Calculated properties

| Crystal | Space group | Case | Functional | Formation energy [eV atom⁻¹] | expt. |
|---|---|---|---|---|---|
| lead(II) oxide | No. 62 | - | DFT-r2SCAN | -1.2 | PbO (red, P4/nmm): formation enthalpy = -218.99 kJ/mol (298 K) |
| Hf₁₂O₂₃ | No. 8 | NSP calculation | DFT-r2SCAN | -3.7 | - |
| WZr₁₅O₉N₁₆ | No. 146 | - | DFT-r2SCAN | -2.3 | - |
| GaBiO₃ | No. 99 | - | r²SCAN+D4 | -1.7 | - |
| KZr3O2N2 | P63/mmc | - | DFT-r2SCAN | -2.3 | - |
| MgIn10Se10S6 | R3m | - | DFT-r2SCAN | -0.8 | - |
| CdSrLi₂As₂ | No. 156 | - | r²SCAN+rVV10 | -0.9 | - |
| BiPt₂Nd₂Pr₃ | No. 42 | - | DFT-r2SCAN | -0.9 | - |